gaseous GaHMe⁻, singlet, anion of: hydrido(methyl)gallium by ωB97X-D3(BJ) -> energy of zero-point vibrations 1.043 eV, smallest harmonic wavenumber 139 cm⁻¹, highest harmonic frequency 3084 cm⁻¹
gaseous GaMe2(SMe), name: (methanethiolato)dimethylgallium by ωB97X-D3(BJ) -> energy of zero-point vibrations 3.029 eV
gaseous c-C4H2F6⁻, doublet, much stretched, anion of: 1,1,2,2,3,3-hexafluorocyclobutane by ωB97X-D3(BJ) (remark: the ion is at best metastable) -> energy of zero-point vibrations 1.615 eV
gaseous SiCl3(StBu)⁺, doublet, cation of: (tert-butanethiolato)trichlorosilane by ωB97X-D3(BJ) -> energy of zero-point vibrations 3.543 eV
gaseous SeBr, name: selenium monobromide by ωB97X-D3(BJ) -> energy of zero-point vibrations 0.021 eV, vibrational frequency (harmonic) 346 cm⁻¹
gaseous Pt(CO)2(CNMe)⁺, doublet, cation of: dicarbonyl(methyl isocyanide)platinum by ωB97X-D3(BJ) -> energy of zero-point vibrations 1.738 eV
gaseous GeHF3⁻, doublet, anion of: trifluorogermane by ωB97X-D3(BJ) -> energy of zero-point vibrations 0.349 eV, smallest harmonic wavenumber 158 cm⁻¹, highest harmonic frequency 1979 cm⁻¹
gaseous TiCpMe2⁻, triplet, anion of: (cyclopentadienyl)dimethyltitanium by ωB97X-D3(BJ) -> energy of zero-point vibrations 4.075 eV